Simulation summary

crystal & space group & method & bulk modulus K [GPa] \\
\hline
monoclinic Y4CPS2 & P2/m & r2SCAN & 100 \\
trigonal RbCs2Sb2Cl9 & P-3m1 & r2SCAN+rVV10 & 16 \\
monoclinic Cr3O5 & C2/c & r2SCAN+U & 214 \\
SmPd2Ge2 & I4/mmm & r2SCAN & 122 \\